DFT results

| formula | space group | system | functional | calculated widest DOS gap near the Fermi level EF [eV] | calculated electronic gap between occupied and empty levels [eV] | measured |
|---|---|---|---|---|---|---|
| cubic AlN | No. 216 | hafnium substituting for aluminum, 6.25% Hf doping | TASK | 4.384 | 0.000 | undoped AlN (zinc blende, F-43m): band gap = 5.34 eV (indirect) |